DFT results

TlAsTe2 in R3m, rhombohedral by r²SCAN+SOC (remark: doubtful: the gap is so narrow that the bands may be inverted) => hole mass (harmonic mean over directions) 0.221 m_e
Ti2Pt2SnSi in R3m by PET-OMat-S (machine-learned potential) (remark: without LO-TO splitting) => highest zone-center phonon frequency 327 cm-1